Computed values

Formula	Symmetry	System	Method	WF [eV]
calcium diazenide (CaN2)	I4/mmm	(110) surface	DFT-r2SCAN	2.13